Simulation summary

HSE06 on r²SCAN geometries gives an O atom (bonded to 2 Ga and 1 Zn; 3.35 Å from the defect) at an O vacancy (charge +2; the missing O was bonded to 2 Ga and 1 Zn; nearest metals Zn at 1.9 Å, Ga at 2.5 Å, Ga at 2.8 Å, Ga at 2.8 Å and Ga at 3.2 Å) in non-crystalline Ga-Zn oxide of metal composition Ga:Zn = 2:1 (remark: such values missed their lab check; a learned potential made the glass) a ¹⁷O quadrupole coupling C_Q (eQV_zz/h) of 5.07 MHz.
DFT-r2SCAN predicts that an O atom (bonded to 2 In and 2 Ga; 3.14 Å from the defect) at an O vacancy (charge +2; the missing O was bonded to 1 In, 1 Ga and 1 Zn; nearest metals In at 2.1 Å, Ga at 2.1 Å, Zn at 2.4 Å, In at 3.2 Å and Ga at 3.3 Å) in In-Ga-Zn oxide (amorphous, 3:1:1 metal atomic ratio) (remark: such values missed their lab check; a learned potential made the glass) has a ¹⁷O quadrupole coupling C_Q (eQV_zz/h) of -2.03 MHz and an asymmetry parameter η of the electric field gradient tensor of 0.66.
LAK on r²SCAN geometries predicts that an O atom (bonded to 3 Ga at 1.83 to 1.96 Å) in non-crystalline In-Ga oxide of metal composition In:Ga = 1:5 (quenched sample no. 6, free of defects) (remark: such values missed their lab check; a learned potential made the glass) has a ¹⁷O quadrupole coupling C_Q (eQV_zz/h) of 5.71 MHz.
LAK on r²SCAN geometries gives an O atom (bonded to 2 Ga and 1 Zn; 3.33 Å from the defect) at interstitial H (charge +1; as a hydroxyl; nearest metals Zn at 2.3 Å, Ga at 2.6 Å, In at 2.6 Å, In at 2.7 Å and Ga at 2.9 Å) in In-Ga-Zn oxide (amorphous, 2:3:1 metal atomic ratio) (remark: such values missed their lab check; a learned potential made the glass) a ¹⁷O quadrupole coupling C_Q (eQV_zz/h) of 4.43 MHz.
DFT-r2SCAN predicts that an O atom (bonded to 2 In and 2 Zn; 3.52 Å from the defect) at interstitial H (charge +1; as a hydroxyl; nearest metals Zn at 2.4 Å, In at 2.6 Å, Zn at 2.8 Å, In at 2.9 Å and In at 2.9 Å) in non-crystalline In-Zn oxide of metal composition In:Zn = 2:1 (remark: such values missed their lab check; a learned potential made the glass) has a ¹⁷O quadrupole coupling C_Q (eQV_zz/h) of 1.42 MHz and an asymmetry parameter η of the electric field gradient tensor of 0.11.
DFT-r2SCAN gives an O atom (bonded to 2 In and 2 Ga; to 2 In and 1 Ga without the defect; 2.48 Å from the defect) at an O vacancy holding one H (charge -1; as H on metal; the missing O was bonded to 3 Ga; nearest metals Ga at 1.9 Å, Ga at 2.1 Å, Ga at 2.4 Å, Ga at 2.7 Å and Ga at 3.4 Å) in amorphous In-Ga oxide (In:Ga = 1:2) (remark: such values missed their lab check; a learned potential made the glass; it may ionize in a larger cell; metals trap two of the electrons, and in HSE06 such forms are almost never as stable as charge +1) a ¹⁷O quadrupole coupling C_Q (eQV_zz/h) of -3.97 MHz and an asymmetry parameter η of the electric field gradient tensor of 0.84.
LAK on r²SCAN geometries predicts that an O atom (bonded to 2 Ga and 1 Zn; 3.08 Å from the defect) at an O vacancy holding one H (charge -1; as H on metal; the missing O was bonded to 1 Ga and 2 Zn; nearest metals Zn at 1.5 Å, Ga at 1.6 Å, Zn at 1.9 Å, Ga at 3.2 Å and Zn at 3.2 Å) in non-crystalline Ga-Zn oxide of metal composition Ga:Zn = 1:2 (remark: such values missed their lab check; a learned potential made the glass; metals trap two of the electrons, and in HSE06 such forms are almost never as stable as charge +1) has a ¹⁷O quadrupole coupling C_Q (eQV_zz/h) of 4.26 MHz.
DFT-r2SCAN predicts that an O atom (bonded to 3 Ga; 2.69 Å from the defect) at an O vacancy with one H 3.4 Å away (charge -1; as H on metal; the missing O was bonded to 2 Ga and 2 Zn; the metals nearest to the vacant site are Zn at 1.3 Å, Zn at 1.6 Å, Ga at 2.3 Å, In at 2.8 Å and Ga at 3.2 Å) in amorphous InGaZnO$_4$ quenched at 3 K/ps (remark: such values missed their lab check; a learned potential made the glass; it may ionize in a larger cell; metals trap two of the electrons, and in HSE06 such forms are almost never as stable as charge +1) has a ¹⁷O quadrupole coupling C_Q (eQV_zz/h) of 5.88 MHz and an asymmetry parameter η of the electric field gradient tensor of 0.20.